{"compound": "FePd6Au", "space_group": "P4/mmm", "method": "PW91", "calculated electronic band gap [eV]": 0.00}
{"compound": "Cs2TlBiBr6", "space_group": "P4/mmm", "system": "P4/mmm order with 33% unlike pairs", "method": "DFT-PBE", "calculated electronic band gap [eV]": 0.00}
{"compound": "ordered Ge0.5Si2.5N4", "space_group": "Pm, no. 6", "system": "-2% biaxial strain in the (001) plane", "method": "HSE06@PBE", "calculated electronic band gap [eV]": 5.75}
{"compound": "TaNbO5", "space_group": "Pmm2, no. 25", "method": "BLYP", "calculated electronic band gap [eV]": 1.40}
{"compound": "zinc-blende gallium arsenide", "system": "+2% biaxial strain in the (110) plane", "method": "HSE06@PBE", "calculated electronic band gap [eV]": 0.83, "measured": "unstrained GaAs (sphalerite, F-43m): band gap 1.43 eV (at Γ)"}
{"compound": "Ga4TeSe3", "space_group": "P3m1", "system": "at 3 GPa", "method": "PBE+D3(BJ)", "calculated electronic band gap [eV]": 0.37}
{"compound": "Al2NP", "space_group": "P-6m2", "method": "r2SCAN+D4", "calculated electronic band gap [eV]": 0.74}
{"compound": "Cd2PF", "space_group": "R-3m, no. 166", "method": "DFT-PBE", "calculated electronic band gap [eV]": 0.00}